Simulation summary

Crystal & Symmetry & Case & Method & Result \\
\hline
CaAu$_2$Ge$_2$ & I4/mmm & neutral H interstitial defect, 25-atom supercell & BEEF-vdW & density of states within about 0.4 eV of the Fermi level 0.312 states/eV per atom \\
Ca$_2$PtGe$_2$ & C2/m & neutral Ge monovacancy (4-fold site), 30-atom supercell & HISS & density of states within about 0.4 eV of the Fermi level 0.324 states/eV per atom \\
CoCuIn$_2$ & P6/mmm & neutral In-on-Co antisite, 36-atom supercell & GGA-PBEsol & density of states within about 0.4 eV of the Fermi level 0.644 states/eV per atom; spin polarisation near the Fermi level -42.87 %; net spin moment of the cell 5.906 μB; largest spin moment on one atom 0.802 μB \\
CrIr3 & Pm-3m & Nb substituting for Cr, 1 in 8 & HSE & density of states within about 0.4 eV of the Fermi level 0.540 states/eV per atom; spin polarisation near the Fermi level 38.13 %; largest spin moment on one atom 3.025 μB \\